First-principles data

Crystal & Symmetry & Case & Theory & Result \\
\hline
rhombohedral KLiTaNbO$_{6}$ & R3 & - & SevenNet-0 (machine-learned potential) & V/N 13 Å³/atom \\
trigonal ordered Ge$_{0.25}$Si$_{0.75}$ & P3m1 & same cell size and shape as SnSi$_{3}$ & PBEsol & lowest zone-center optical phonon frequency (negative if imaginary) 65.61 1/cm \\
orthorhombic hafnium vanadium oxide (HfVO$_{4}$) & Cmmm & same cell size and shape as TiVO$_{4}$ & PBE & magnetization M 0.2 Bohr magnetons per atom \\
orthorhombic Ti$_{2}$Mo$_{2}$CN$_{3}$ & Imm2 & - & PBEsol & longest N–neighbour distance in the first coordination sphere 2.196 angstrom \\
tetragonal PtCoCuAl intermetallic & P4mm & same cell size and shape as TiCoCuAl & PBE & mean NN distance 2.530 angstrom; average of the 13 shortest interatomic distances from the Pt site 2.755 angstrom \\
trigonal bismuth selenide (Bi$_{2}$Se) & P$\bar{3}$m1 & - & PBE+D3 & V/N 31 Å³/atom \\
hexagonal magnesium sulfide & P6$_{3}$mc & biaxially strained by +2% in the (0001) plane & r2SCAN & directionally averaged hole effective mass (harmonic mean) 0.712 m0; energy relative to the unstrained structure 6.042 meV per atom; average of the two in-plane principal stresses (tension taken as positive) 2.096 GPa \\
monoclinic cadmium hafnate & Cm & - & PBE & calculated minimum direct band gap 2.213 eV \\